Simulation summary

At the r²SCAN level, ScMgB4 (space group Immm) (spin-orbit: if heavy) shows an electrical resistivity of a square nanowire 8 nm wide at 300 K (r2SCAN, with any SOC correction) of 28.3 μΩ·cm.
According to r²SCAN, CaGaN (space group P4/nmm) (spin-orbit: if heavy) has an electrical resistivity of a square nanowire 8 nm wide at 300 K (r2SCAN, with any SOC correction) of 21.1 μΩ·cm.
At the r²SCAN level, Ca7YPd8 (space group Pm-3m) (spin-orbit: if heavy) shows an electrical resistivity of a square nanowire 8 nm wide at 300 K (r2SCAN, with any SOC correction) of 22.0 μΩ·cm.
According to r²SCAN, Mg3Rh4Al (space group R-3m) has an electrical resistivity of a square nanowire 8 nm wide at 300 K (r2SCAN, with any SOC correction) of 16.2 μΩ·cm, a Drude momentum relaxation time of electrons at 300 K in r2SCAN, with any spin-orbit coupling correction included of 26.3 fs, an electrical resistivity due to phonon scattering at 77 K in the Ziman approximation, using r2SCAN with any correction for spin-orbit interaction of 0.71 μΩ·cm, a r²SCAN intraband plasma frequency with spin-orbit coupling correction, if any of 6.35 eV, a phonon-limited TCR at 300 K (r2SCAN, including any SOC correction) of 0.367 % per K and a r2SCAN electrical resistivity anisotropy ratio (max/min, including any SOC correction) of 1.09.
At the r²SCAN level, SrMg3Zn2 (space group P6/mmm) shows an electrical resistivity of a square nanowire 8 nm wide at 300 K (r2SCAN, with any SOC correction) of 22.7 μΩ·cm, a Drude momentum relaxation time of electrons at 300 K in r2SCAN, with any spin-orbit coupling correction included of 11.5 fs, a resistivity due to phonon scattering at 77 K, calculated with Ziman's formula of 3.53 μΩ·cm, a r²SCAN intraband plasma frequency with spin-orbit coupling correction, if any of 4.64 eV, a phonon-limited TCR at 300 K (r2SCAN, including any SOC correction) of 0.355 % per K and a r2SCAN electrical resistivity anisotropy ratio (max/min, including any SOC correction) of 1.61.
At the r²SCAN level, ScVB4 (space group P6/mmm) (spin-orbit: if heavy) shows an electrical resistivity of a square nanowire 8 nm wide at 300 K (r2SCAN, with any SOC correction) of 23.5 μΩ·cm.
At the r²SCAN level, Zr3BeB3N (space group R3m) (spin-orbit: if heavy) shows an electrical resistivity of a square nanowire 8 nm wide at 300 K (r2SCAN, with any SOC correction) of 41.3 μΩ·cm.
According to r²SCAN, La3GeSe2 (space group Immm) has an electrical resistivity of a square nanowire 8 nm wide at 300 K (r2SCAN, with any SOC correction) of 44.4 μΩ·cm, an electron mean free time in the Drude model at 300 K of 15.9 fs, an electrical resistivity due to phonon scattering at 77 K in the Ziman approximation, using r2SCAN with any correction for spin-orbit interaction of 4.53 μΩ·cm, a r2SCAN plasma frequency of 3.41 eV, a phonon-limited TCR at 300 K (r2SCAN, including any SOC correction) of 0.354 % per K and a r2SCAN electrical resistivity anisotropy ratio (max/min, including any SOC correction) of 1.18.
At the r²SCAN level, MgAg3 (space group R-3m) (spin-orbit: if heavy) shows an electrical resistivity of a square nanowire 8 nm wide at 300 K (r2SCAN, with any SOC correction) of 14.2 μΩ·cm.
At the r²SCAN level, ScTi4C4O (space group I4/m) (spin-orbit: if heavy) shows an electrical resistivity of a square nanowire 8 nm wide at 300 K (r2SCAN, with any SOC correction) of 19.9 μΩ·cm.
At the r²SCAN level, Zr3Nb2Ge3 (space group P6_3/mcm) (spin-orbit: if heavy) shows an electrical resistivity of a square nanowire 8 nm wide at 300 K (r2SCAN, with any SOC correction) of 40.7 μΩ·cm.
According to r²SCAN, Sc4TiB4N3 (space group P-3m1) (spin-orbit: if heavy) has an electrical resistivity of a square nanowire 8 nm wide at 300 K (r2SCAN, with any SOC correction) of 47.8 μΩ·cm.
According to r²SCAN, LiRu7Rh4 (space group P3m1) (spin-orbit: if heavy) has an electrical resistivity of a square nanowire 8 nm wide at 300 K (r2SCAN, with any SOC correction) of 12.7 μΩ·cm.
At the r²SCAN level, Mg2BeB3CN (space group P3m1) (spin-orbit: if heavy) shows an electrical resistivity of a square nanowire 8 nm wide at 300 K (r2SCAN, with any SOC correction) of 49.0 μΩ·cm.
At the r²SCAN level, Sc3B4S (space group P-6m2) (spin-orbit: if heavy) shows an electrical resistivity of a square nanowire 8 nm wide at 300 K (r2SCAN, with any SOC correction) of 22.5 μΩ·cm.
At the r²SCAN level, ScCoGa2Al11 (space group P4mm) (spin-orbit: if heavy) shows an electrical resistivity of a square nanowire 8 nm wide at 300 K (r2SCAN, with any SOC correction) of 15.1 μΩ·cm.